Task: estimate the PBE0-D3(BJ)//ωB97X-D3(BJ) result for gaseous Co(NH2)(iPr-amd)⁺ (quintet, cation of: amido(N,N'-diisopropylacetamidinato)cobalt) (remark: the singlet is spin-contaminated, so the true gap may differ much; a ground state's spin is unsure).
Answer: relative electronic energy of the singlet (quintet = 0) 0.49 eV